First-principles data

1. Fe$_3$Cr$_3$O$_8$ [No. 51]: r2SCAN+U bipolar splitting 1.22 eV
2. Li$_2$MnSnS$_4$ [No. 7]: r2SCAN bipolar splitting 0.00 eV
3. TlCr3Se5 [C2/m]: r2SCAN bipolar splitting 0.00 eV
4. MnF$_2$ (manganese difluoride) [No. 162]: r2SCAN+U+rVV10 bipolar splitting 0.00 eV
5. FeCr$_2$O$_4$ (iron(II) chromite) [No. 141]: r2SCAN+U bipolar splitting 0.00 eV
6. Fe$_3$Cl$_8$ [No. 5]: r2SCAN bipolar splitting 0.75 eV